Relaxed structures from a DFT study of these cases:
- an N vacancy with added H near the interface of SiO2 on GaN(1-100)
- an N vacancy near the interface of SiO2 on GaN(1-100)

They can include metastable forms and reference structures, such as a clean host or a free molecule. Learned potentials proposed many of the starting structures, and made any amorphous part.

A periodic cell (Ga80H5N79O70Si35, charge -3, net moment 1 μB), relaxed in r2SCAN:
269
Lattice="12.7344 0 0 0 10.3688 0 -0.7418 0.9081 25.2844" pbc="T T T"
N 10.873 4.725 0.358
Ga 1.396 2.813 0.645
Ga 10.896 2.755 0.565
N 1.385 4.767 0.63
N 4.562 4.882 0.6
Ga 10.917 7.953 0.622
Ga 1.377 8.062 0.632
N 10.843 9.91 0.614
N 1.474 10.049 0.568
N 7.689 4.641 0.664
Ga 7.726 8.046 0.654
Ga 4.587 2.92 0.775
Ga 4.541 8.106 0.814
N 4.623 10.057 0.793
Ga 7.728 2.728 0.912
N 7.694 10.019 0.859
Ga 12.466 5.437 1.443
Ga 12.517 0.255 1.473
N 12.506 2.205 1.53
Ga 9.324 5.385 1.518
N 2.976 2.261 1.643
Ga 2.951 5.499 1.58
Ga 6.156 5.457 1.642
N 9.319 7.334 1.577
N 12.523 7.391 1.561
Ga 9.34 0.235 1.699
Ga 2.986 0.312 1.676
N 9.396 2.178 1.689
N 2.915 7.442 1.658
N 6.157 7.401 1.651
Ga 6.149 0.297 1.812
N 6.108 2.235 1.794
N 12.49 4.793 3.309
N 12.52 9.98 3.337
Ga 12.501 2.833 3.386
N 2.961 4.821 3.403
N 9.323 4.785 3.376
Ga 9.322 7.984 3.424
Ga 12.511 8.016 3.401
Ga 9.355 2.836 3.495
Ga 2.957 2.869 3.478
N 6.137 4.815 3.462
Ga 2.934 8.039 3.49
Ga 6.151 8.018 3.497
N 9.332 9.94 3.486
N 2.964 9.995 3.467
Ga 6.138 2.868 3.582
N 6.139 9.965 3.571
Ga 10.947 0.233 4.344
Ga 1.346 0.255 4.346
N 1.349 2.21 4.338
Ga 1.338 5.434 4.313
Ga 10.923 5.424 4.306
N 10.923 7.372 4.321
Ga 7.755 0.239 4.434
Ga 4.534 0.26 4.439
N 4.529 2.212 4.422
N 7.759 2.196 4.415
N 10.947 2.186 4.365
Ga 7.75 5.431 4.37
Ga 4.535 5.452 4.383
N 1.343 7.385 4.365
N 4.54 7.397 4.386
N 7.745 7.375 4.385
N 10.902 4.78 6.146
Ga 1.355 2.834 6.189
Ga 10.918 2.828 6.201
N 1.353 4.788 6.152
N 4.55 4.792 6.205
N 7.731 4.784 6.199
Ga 1.362 8.011 6.211
Ga 4.55 8.019 6.238
Ga 7.728 8.012 6.234
Ga 10.91 8.01 6.162
N 1.366 9.969 6.174
N 4.542 9.969 6.242
N 7.735 9.963 6.245
N 10.924 9.963 6.171
Ga 4.541 2.842 6.253
Ga 7.741 2.832 6.251
N 2.941 2.187 7.111
N 6.144 2.192 7.149
N 9.334 2.188 7.144
N 12.501 2.185 7.094
Ga 2.944 5.426 7.114
Ga 6.142 5.425 7.148
Ga 9.327 5.414 7.119
Ga 12.489 5.418 7.089
N 2.962 7.376 7.128
N 9.334 7.366 7.103
N 12.484 7.364 7.062
Ga 2.943 10.601 7.149
Ga 9.343 10.602 7.128
Ga 12.513 10.604 7.102
N 6.137 7.377 7.158
Ga 6.133 10.603 7.163
Ga -0.24 2.812 8.933
N -0.262 4.758 8.91
N 2.956 4.769 8.929
Ga -0.233 8.01 8.898
Ga 9.327 8.007 8.935
N -0.225 9.954 8.908
N 9.332 9.96 8.947
Ga 2.951 2.815 8.95
Ga 6.135 2.83 8.994
Ga 9.312 2.819 8.995
N 6.142 4.783 8.978
N 9.306 4.767 8.951
Ga 2.974 8.001 8.999
Ga 6.12 8.004 9.026
N 2.965 9.951 8.963
N 6.132 9.957 8.978
N 1.319 7.356 9.749
N 1.349 2.138 9.793
Ga 1.344 5.432 9.824
N 10.925 7.331 9.827
N 4.545 2.16 9.869
N 7.717 2.199 9.941
N 10.91 2.176 9.877
Ga 4.528 5.44 9.9
Ga 7.735 5.392 9.929
Ga 10.899 5.379 9.879
N 7.756 7.348 9.866
Ga 1.351 10.545 9.909
Ga 4.536 10.557 9.944
Ga 7.727 10.609 9.866
Ga 10.955 10.592 9.864
N 4.554 7.389 10.008
Ga 1.341 2.804 11.588
N 1.331 4.759 11.604
Ga 10.9 8.025 11.599
N 10.968 9.921 11.648
Ga 10.937 2.784 11.723
Ga 4.502 2.86 11.67
N 10.841 4.746 11.724
N 4.526 4.806 11.694
Ga 1.693 7.9 11.672
Ga 7.797 8.02 11.668
N 1.391 9.86 11.684
N 7.733 9.967 11.664
Ga 7.68 2.829 11.812
N 7.748 4.768 11.787
N 4.558 9.93 11.771
Ga 4.576 7.985 12.024
N 2.911 2.175 12.5
Ga 9.37 10.573 12.513
N -0.197 2.119 12.569
N 9.319 2.132 12.597
Ga -0.226 5.204 12.583
O 12.349 7.152 12.624
N 9.403 7.402 12.616
N 6.064 2.133 12.742
Ga 6.1 5.4 12.678
Ga 2.913 5.655 12.672
N 6.379 7.327 12.732
Ga 2.916 10.541 12.715
Ga 6.151 10.524 12.696
Ga 9.319 5.423 12.767
Ga -0.154 10.285 12.959
N 3.702 7.198 13.546
H 9.384 2.383 13.586
H 12.091 7.393 13.554
O 2.701 4.476 14.048
Si 2.807 2.903 14.098
O 9.371 9.802 14.136
Si -0.019 2.757 14.168
O -0.272 4.352 14.186
O 5.986 4.411 14.21
Si 9.468 8.203 14.201
O 6.297 9.546 14.24
H 2.884 10.202 14.205
Si 5.698 2.847 14.33
Si 6.632 7.979 14.374
O 9.327 5.023 14.567
O 1.441 2.311 14.759
O 4.188 2.444 14.805
O 10.924 7.838 14.807
O 8.134 7.668 14.938
O 11.584 2.013 15.064
Si 4.113 7.325 15.167
O 5.726 7.122 15.392
O 6.554 2.128 15.481
Si 11.903 9.132 15.509
O 3.966 8.808 15.898
Si 9.224 4.748 16.141
O 3.3 6.262 16.093
O 0.293 7.969 16.083
Si 11.343 2.446 16.589
O 10.309 3.65 16.62
O 7.801 4.111 16.574
Si 7.192 2.659 16.85
O 8.236 1.476 17.141
O 9.442 5.944 17.214
O -0.001 2.932 17.254
O 10.802 1.217 17.487
Si 3.821 9.143 17.455
O 2.589 10.211 17.511
Si 2.875 6.334 17.636
Si 0.205 7.534 17.635
O 1.274 6.331 17.878
O 6.234 2.804 18.138
Si 9.364 1.125 18.2
O 11.511 7.059 18.193
O 3.435 7.748 18.206
O 3.535 5.084 18.427
O 5.08 9.671 18.36
Si 10.076 6.477 18.593
O 0.53 8.825 18.556
Si 1.511 10.078 18.71
Si 0.362 2.6 18.787
O 9.125 10.032 18.771
O 0.672 1.039 18.956
O 1.615 3.476 19.201
O 9.005 7.53 19.172
O 9.323 2.228 19.394
O 4.087 2.699 19.509
Si 3.089 3.96 19.497
Si 5.687 2.499 19.614
O 11.874 3.021 19.745
Si 8.647 8.933 19.834
O 10.322 5.491 19.882
Si 5.663 9.81 19.882
O 2.423 9.81 19.995
O 6.019 1.005 20.101
O 7.052 9 20.08
Si 10.554 2.418 20.436
O 6.311 3.475 20.749
O 3.152 7.22 20.812
O 10.953 0.947 20.946
O 3.101 4.6 20.974
Si 3.081 8.822 21.056
O 4.639 9.316 21.056
O 8.09 5.355 21.174
O 5.4 5.897 21.195
O 9.486 9.14 21.213
Si 9.688 5.066 21.315
O 10.019 3.487 21.521
Si 6.599 4.847 21.539
Si 3.798 5.933 21.519
O 12.089 8.982 21.771
Si 10.771 9.947 21.788
O 2.065 8.95 22.292
O 10.317 5.796 22.653
Si 0.577 9.232 22.84
O 3.424 5.92 23.1
O 0.362 10.838 23.095
O 6.575 4.718 23.155
O 10.569 10.467 23.295
O 2.654 0.923 23.792
O 5.44 11.128 23.846
O 8.223 11.069 23.778
O 8.233 6.595 23.874
Si 9.841 6.486 24.06
O 5.609 6.888 24.105
Si 1.115 1.292 24.236
Si 6.853 5.888 24.234
O 0.454 8.392 24.202
Si 9.752 1.062 24.265
O 10.095 2.626 24.329
O 0.787 2.854 24.32
O 10.37 7.962 24.313
Si 4.021 6.702 24.368
H 7.036 8.772 24.426
Si 6.876 1.208 24.509
Si 4.043 1.345 24.473
O 4.079 2.942 24.508
O 3.475 8.186 24.514
O 6.99 2.781 24.619
H 0.676 6.034 24.956

A periodic cell (Ga80H5N79O70Si35, charge -2), relaxed in r2SCAN:
269
Lattice="12.7344 0 0 0 10.3688 0 -0.7418 0.9081 25.2844" pbc="T T T"
N 10.882 4.715 0.41
Ga 10.898 2.741 0.585
N 4.569 4.859 0.618
Ga 10.924 7.945 0.634
Ga 1.387 8.054 0.608
N 10.846 9.9 0.623
N 1.462 10.044 0.581
Ga 1.397 2.807 0.668
N 7.703 4.625 0.684
N 1.389 4.761 0.651
Ga 7.73 8.03 0.667
Ga 4.589 2.901 0.791
Ga 4.543 8.08 0.795
N 4.619 10.034 0.804
Ga 7.728 2.713 0.931
N 7.692 9.999 0.877
Ga 12.515 0.248 1.485
Ga 9.326 5.377 1.542
Ga 12.476 5.434 1.466
N 12.506 2.199 1.552
Ga 6.164 5.443 1.649
Ga 2.959 5.493 1.588
N 9.328 7.324 1.595
N 12.538 7.387 1.566
Ga 9.34 0.224 1.706
Ga 2.982 0.297 1.682
N 2.977 2.248 1.659
N 9.399 2.168 1.707
N 2.917 7.435 1.657
N 6.154 7.386 1.657
Ga 6.144 0.282 1.821
N 6.108 2.221 1.811
N 12.493 4.794 3.328
N 12.516 9.98 3.348
Ga 12.502 2.832 3.404
N 2.964 4.818 3.413
N 9.333 4.784 3.398
Ga 9.328 7.983 3.442
Ga 12.517 8.016 3.411
Ga 9.36 2.834 3.51
Ga 2.959 2.863 3.491
N 6.145 4.811 3.471
Ga 2.933 8.034 3.494
Ga 6.144 8.013 3.503
N 9.334 9.94 3.497
N 2.957 9.991 3.476
Ga 6.141 2.864 3.595
N 6.135 9.961 3.582
N 1.349 2.21 4.349
Ga 1.342 5.435 4.33
Ga 10.931 5.429 4.335
N 10.932 7.377 4.338
Ga 7.754 0.24 4.439
Ga 10.947 0.234 4.363
Ga 1.342 0.254 4.361
Ga 4.529 0.256 4.449
N 4.53 2.209 4.431
N 7.764 2.199 4.425
N 10.951 2.19 4.382
Ga 7.756 5.433 4.386
Ga 4.541 5.451 4.391
N 1.344 7.386 4.376
N 4.534 7.396 4.397
N 7.74 7.376 4.385
Ga 1.354 2.834 6.206
Ga 10.927 2.839 6.224
N 1.356 4.788 6.16
N 4.562 4.795 6.206
N 7.748 4.793 6.21
N 10.916 4.791 6.168
Ga 1.355 8.012 6.233
Ga 7.719 8.02 6.237
Ga 10.914 8.015 6.194
N 1.351 9.97 6.183
N 4.532 9.969 6.248
N 7.731 9.972 6.245
N 10.922 9.971 6.184
Ga 4.544 2.843 6.264
Ga 7.752 2.842 6.265
Ga 4.533 8.019 6.26
N 2.943 2.181 7.109
N 6.152 2.199 7.147
N 12.506 2.189 7.114
Ga 2.95 5.429 7.117
Ga 12.503 5.426 7.127
N 9.317 7.383 7.092
N 12.491 7.372 7.1
Ga 9.337 10.62 7.136
Ga 12.505 10.605 7.135
N 9.343 2.206 7.157
Ga 6.155 5.432 7.155
Ga 9.343 5.435 7.15
N 2.945 7.378 7.154
N 6.128 7.383 7.164
Ga 2.93 10.596 7.157
Ga 6.129 10.609 7.162
N -0.232 4.775 8.943
N 2.982 4.759 8.911
Ga 9.306 8.036 8.94
N -0.258 9.953 8.938
N 9.311 9.997 8.947
Ga -0.226 2.831 8.961
Ga 2.954 2.808 8.954
Ga 6.156 2.844 8.995
Ga 9.336 2.86 9.015
N 6.179 4.797 8.98
N 9.344 4.799 8.978
Ga -0.262 7.994 8.969
Ga 6.106 8.011 9.04
N 2.939 9.937 8.963
N 6.12 9.962 8.968
Ga 2.922 7.99 9.055
N 1.362 2.103 9.792
N 4.561 2.158 9.846
N 10.848 7.375 9.809
N 7.735 2.229 9.941
N 10.928 2.246 9.914
Ga 1.384 5.405 9.861
Ga 4.551 5.416 9.884
Ga 7.776 5.43 9.947
Ga 10.939 5.447 9.95
N 1.317 7.333 9.861
N 7.738 7.382 9.88
Ga 1.338 10.508 9.918
Ga 4.519 10.562 9.915
Ga 7.711 10.636 9.868
Ga 10.91 10.654 9.872
N 4.518 7.366 9.996
Ga 1.43 2.76 11.591
N 1.53 4.661 11.596
Ga 4.551 2.82 11.659
N 4.619 4.767 11.671
Ga 7.825 8.051 11.694
Ga 11.063 8.104 11.683
N 1.331 9.813 11.707
N 4.522 9.911 11.718
N 7.696 10 11.659
N 10.852 10.081 11.667
Ga 7.733 2.891 11.808
Ga 11.004 2.913 11.779
N 7.854 4.831 11.809
N 11.031 4.876 11.809
Ga 0.775 7.805 11.811
Ga 4.562 7.976 11.921
N 2.982 2.099 12.502
Ga 9.289 10.68 12.548
N -0.135 2.077 12.574
N 9.36 2.243 12.627
Ga -0.242 10.448 12.638
N 6.117 2.143 12.711
Ga 3.015 5.432 12.67
Ga 6.182 5.396 12.655
Ga 0.114 5.488 12.737
N 6.305 7.34 12.66
N 9.413 7.52 12.721
Ga 2.894 10.451 12.692
Ga 6.106 10.539 12.654
Ga 9.473 5.532 12.819
N 3.392 7.233 13.271
H 9.37 2.514 13.612
H 11.872 6.923 13.796
Si 2.92 2.777 14.12
O 2.897 4.362 14.118
Si 0.088 2.715 14.182
O -0.123 4.29 14.166
O 6.005 4.415 14.185
O -0.238 9.387 14.18
O 6.064 9.553 14.194
O 9.117 9.92 14.165
H 2.836 10.169 14.181
Si 5.776 2.841 14.309
Si 6.397 7.987 14.304
Si 9.21 8.331 14.316
O 9.493 5.113 14.621
O 1.538 2.218 14.764
O 4.31 2.309 14.807
Si 11.938 8.016 14.79
O 7.856 7.702 14.941
O 11.707 1.885 15.034
Si 3.775 7.39 14.951
O 5.373 7.096 15.174
O 10.413 8.049 15.347
O 6.721 2.206 15.432
O 3.723 8.868 15.731
O 2.94 6.404 15.953
O 0.045 7.361 15.995
Si 9.419 4.743 16.173
Si 11.408 2.289 16.556
O 10.409 3.522 16.559
O 7.96 4.181 16.591
Si 7.302 2.742 16.826
O 8.255 1.496 17.162
O 0.059 2.73 17.259
O 9.763 5.865 17.298
Si 3.94 9.17 17.302
O 10.809 1.042 17.402
Si 2.846 6.449 17.567
Si 0.123 7.62 17.577
O 0.409 9.214 17.693
O 2.842 10.317 17.673
O 5.324 9.66 18.031
O 6.301 2.959 18.07
O 1.317 6.641 18.081
O 3.677 7.752 18.063
Si 9.391 1.07 18.178
O 3.497 5.143 18.271
O 11.539 7.334 18.452
Si 1.495 10.052 18.523
Si 10.163 6.531 18.699
Si 0.452 2.558 18.807
O 9.077 10 18.776
O 0.895 1.044 19.106
O 1.634 3.56 19.127
O 8.943 7.476 19.184
O 9.428 2.206 19.34
O 4.132 2.772 19.372
Si 3.124 4.027 19.379
Si 5.727 2.558 19.511
Si 5.663 9.853 19.623
O 1.875 9.087 19.737
O 11.954 2.967 19.753
Si 8.591 8.899 19.834
O 6.055 1.031 19.88
O 10.436 5.553 19.987
O 6.983 9.001 20.065
Si 10.62 2.377 20.421
O 4.372 9.524 20.576
O 6.343 3.442 20.735
O 10.97 0.894 20.932
O 3.181 4.611 20.881
O 3.274 7.199 20.885
Si 2.954 8.767 20.861
O 8.166 5.292 21.193
O 5.487 5.867 21.226
O 9.461 9.106 21.206
Si 9.764 5.029 21.362
O 10.093 3.445 21.511
Si 6.67 4.796 21.546
Si 3.885 5.885 21.534
O 12.09 8.966 21.782
Si 10.755 9.908 21.783
O 2.108 9.113 22.19
O 10.354 5.721 22.738
Si 0.613 9.273 22.797
O 3.481 5.82 23.111
O 0.337 10.863 23.1
O 6.648 4.685 23.17
O 10.545 10.445 23.289
O 2.636 0.924 23.821
O 8.216 11.057 23.797
O 8.261 6.597 23.915
O 5.431 11.103 23.863
Si 9.866 6.464 24.104
O 5.628 6.85 24.121
Si 1.098 1.299 24.247
Si 6.884 5.865 24.244
O 0.548 8.418 24.162
Si 9.75 1.048 24.267
O 10.091 2.614 24.349
O 0.775 2.861 24.343
O 10.419 7.934 24.344
Si 4.037 6.652 24.367
H 7.044 8.754 24.441
Si 6.868 1.188 24.525
Si 4.035 1.33 24.485
O 4.084 2.926 24.526
O 3.478 8.133 24.504
O 6.975 2.759 24.646
H 0.677 6.017 24.973

A periodic cell (Ga80H5N79O70Si35, charge -1, net moment 1 μB), relaxed in r2SCAN:
269
Lattice="12.7344 0 0 0 10.3688 0 -0.7418 0.9081 25.2844" pbc="T T T"
N 10.883 4.706 0.418
Ga 10.9 2.732 0.587
N 4.569 4.85 0.622
Ga 10.926 7.936 0.634
Ga 1.389 8.045 0.61
N 10.849 9.891 0.625
N 1.464 10.036 0.586
Ga 1.399 2.799 0.669
N 7.704 4.617 0.691
N 1.39 4.752 0.656
Ga 7.732 8.021 0.67
Ga 4.591 2.893 0.792
Ga 4.546 8.072 0.796
N 4.621 10.025 0.809
Ga 7.729 2.704 0.933
N 7.695 9.99 0.882
Ga 12.517 0.24 1.482
Ga 9.327 5.368 1.543
Ga 12.477 5.427 1.466
N 12.508 2.191 1.557
Ga 6.164 5.435 1.649
Ga 2.962 5.485 1.588
N 9.331 7.316 1.602
N 12.54 7.379 1.571
Ga 9.343 0.215 1.706
Ga 2.985 0.289 1.681
N 2.978 2.24 1.664
N 9.401 2.159 1.712
N 2.92 7.427 1.663
N 6.157 7.378 1.663
Ga 6.147 0.274 1.822
N 6.109 2.212 1.817
N 12.496 4.788 3.334
Ga 12.504 2.826 3.403
N 2.966 4.812 3.42
N 9.335 4.777 3.405
Ga 9.332 7.976 3.443
Ga 12.52 8.01 3.409
N 12.519 9.974 3.353
Ga 9.363 2.826 3.511
Ga 2.962 2.858 3.491
N 6.146 4.805 3.479
Ga 2.938 8.029 3.493
Ga 6.149 8.006 3.505
N 9.338 9.933 3.502
N 2.961 9.986 3.481
Ga 6.143 2.857 3.596
N 6.14 9.954 3.588
Ga 1.345 5.431 4.328
Ga 10.934 5.423 4.333
N 10.937 7.371 4.348
Ga 7.758 0.234 4.44
Ga 10.95 0.228 4.36
Ga 1.345 0.251 4.356
Ga 4.534 0.251 4.447
N 1.351 2.206 4.357
N 4.532 2.205 4.439
N 7.767 2.192 4.433
N 10.954 2.184 4.39
Ga 4.543 5.446 4.393
Ga 7.758 5.427 4.386
N 1.348 7.381 4.382
N 4.538 7.391 4.404
N 7.746 7.37 4.396
Ga 1.357 2.834 6.204
Ga 10.929 2.834 6.222
N 1.359 4.789 6.169
N 4.561 4.793 6.218
N 7.75 4.788 6.219
N 10.919 4.787 6.176
Ga 1.362 8.014 6.226
Ga 7.728 8.015 6.241
Ga 10.92 8.012 6.192
N 1.356 9.971 6.187
N 10.927 9.967 6.191
Ga 4.548 2.841 6.264
Ga 7.755 2.837 6.264
Ga 4.542 8.017 6.256
N 4.537 9.967 6.254
N 7.737 9.967 6.254
N 2.944 2.186 7.12
N 12.509 2.191 7.125
Ga 2.951 5.43 7.12
Ga 9.345 5.429 7.147
Ga 12.506 5.424 7.122
N 9.33 7.378 7.111
N 12.5 7.372 7.111
Ga 2.936 10.601 7.149
Ga 9.342 10.614 7.137
Ga 12.51 10.607 7.127
N 6.154 2.196 7.155
N 9.347 2.201 7.166
Ga 6.157 5.43 7.156
N 2.951 7.379 7.158
N 6.135 7.381 7.172
Ga 6.135 10.606 7.162
N 2.972 4.77 8.932
Ga 9.318 8.032 8.947
N -0.246 9.96 8.941
Ga -0.228 2.835 8.96
Ga 2.959 2.817 8.953
Ga 6.158 2.842 8.994
Ga 9.334 2.85 9.014
N -0.232 4.782 8.954
N 6.175 4.795 8.989
N 9.345 4.793 8.985
Ga -0.243 8.003 8.955
Ga 2.942 8.007 9.035
Ga 6.116 8.01 9.036
N 2.943 9.953 8.966
N 6.126 9.961 8.976
N 9.321 9.99 8.959
N 1.362 2.14 9.816
N 10.879 7.375 9.837
N 4.561 2.166 9.854
N 7.736 2.222 9.948
N 10.929 2.232 9.923
Ga 1.379 5.424 9.86
Ga 4.551 5.425 9.885
Ga 7.773 5.421 9.947
Ga 10.932 5.436 9.937
N 1.342 7.356 9.873
N 7.75 7.374 9.885
Ga 1.347 10.544 9.903
Ga 4.526 10.571 9.912
Ga 7.716 10.63 9.871
Ga 10.92 10.641 9.871
N 4.522 7.375 9.997
Ga 1.411 2.802 11.608
N 1.463 4.743 11.645
Ga 4.55 2.824 11.662
N 4.594 4.774 11.677
Ga 7.814 8.041 11.69
Ga 11.034 8.069 11.68
N 1.328 9.847 11.697
N 4.515 9.924 11.723
N 7.703 9.988 11.667
N 10.882 10.033 11.675
Ga 7.725 2.871 11.812
Ga 10.982 2.881 11.777
N 7.837 4.814 11.814
N 10.985 4.853 11.807
Ga 0.88 7.883 11.774
Ga 4.545 7.986 11.909
N 2.964 2.135 12.505
N -0.145 2.085 12.588
N 9.355 2.207 12.63
N 6.285 7.336 12.649
Ga 9.298 10.643 12.557
N 6.11 2.14 12.715
Ga -0.043 5.42 12.712
Ga 3.014 5.433 12.684
Ga 6.167 5.389 12.657
N 9.422 7.49 12.721
Ga -0.235 10.463 12.652
Ga 2.9 10.487 12.692
Ga 6.108 10.539 12.658
Ga 9.423 5.5 12.834
N 3.303 7.268 13.245
H 9.371 2.469 13.618
H 11.959 6.801 13.865
Si 2.911 2.795 14.135
O 2.879 4.38 14.137
O -0.257 9.287 14.117
Si 0.074 2.709 14.205
O -0.153 4.287 14.183
O 5.993 4.413 14.185
O 6.066 9.549 14.193
O 9.149 9.882 14.176
H 2.796 10.195 14.177
Si 5.772 2.838 14.318
Si 6.377 7.979 14.294
Si 9.207 8.292 14.322
O 9.49 5.101 14.628
O 1.53 2.23 14.773
O 4.3 2.313 14.807
Si 11.953 7.953 14.825
Si 3.724 7.416 14.947
O 7.838 7.674 14.922
O 11.707 1.853 15.041
O 5.321 7.085 15.12
O 10.416 7.965 15.33
O 6.715 2.201 15.435
O 3.714 8.889 15.72
O 2.895 6.43 15.948
O 0.061 7.356 16.041
Si 9.415 4.724 16.185
O 10.401 3.494 16.541
Si 11.395 2.257 16.569
O 7.953 4.17 16.591
Si 7.295 2.731 16.837
O 8.245 1.483 17.166
O 0.045 2.703 17.263
O 9.774 5.842 17.306
Si 3.932 9.181 17.302
O 10.791 1.01 17.398
Si 2.838 6.453 17.572
Si 0.122 7.623 17.629
O 0.392 9.22 17.72
O 2.824 10.319 17.666
O 3.681 7.753 18.045
O 5.315 9.668 18.029
O 6.292 2.957 18.073
O 1.32 6.647 18.119
Si 9.377 1.05 18.186
O 3.497 5.141 18.251
O 11.525 7.328 18.472
Si 1.492 10.056 18.54
Si 10.153 6.512 18.716
Si 0.449 2.558 18.815
O 9.062 9.98 18.777
O 0.903 1.05 19.127
O 1.627 3.574 19.101
O 8.928 7.456 19.185
O 9.429 2.194 19.337
O 4.123 2.77 19.367
Si 3.12 4.029 19.369
Si 5.717 2.555 19.517
Si 5.658 9.852 19.625
O 1.882 9.082 19.74
O 11.948 2.963 19.757
Si 8.58 8.88 19.84
O 6.054 1.028 19.878
O 10.431 5.534 19.997
O 6.972 8.99 20.064
Si 10.617 2.362 20.425
O 4.368 9.528 20.578
O 6.333 3.434 20.741
O 10.967 0.876 20.924
O 3.174 4.617 20.867
O 3.282 7.199 20.884
Si 2.957 8.764 20.871
O 8.163 5.277 21.202
O 5.487 5.859 21.229
O 9.458 9.089 21.206
Si 9.759 5.01 21.374
O 10.086 3.425 21.517
Si 3.885 5.881 21.534
Si 6.665 4.786 21.554
O 12.089 8.954 21.784
Si 10.752 9.893 21.783
O 2.105 9.105 22.196
O 10.353 5.704 22.746
Si 0.61 9.262 22.802
O 3.48 5.812 23.111
O 0.335 10.852 23.105
O 6.642 4.676 23.178
O 10.543 10.436 23.286
O 2.637 0.913 23.826
O 8.217 11.047 23.801
O 8.262 6.585 23.922
O 5.433 11.092 23.867
Si 9.867 6.453 24.109
O 5.628 6.844 24.13
Si 1.099 1.289 24.249
Si 6.883 5.857 24.249
O 0.546 8.406 24.166
Si 9.751 1.039 24.267
O 0.777 2.851 24.348
O 10.421 7.922 24.348
O 10.094 2.604 24.353
Si 4.037 6.643 24.368
H 7.05 8.742 24.445
Si 6.869 1.178 24.527
Si 4.036 1.32 24.487
O 4.086 2.916 24.53
O 3.474 8.123 24.509
O 6.977 2.75 24.65
H 0.679 6.008 24.977
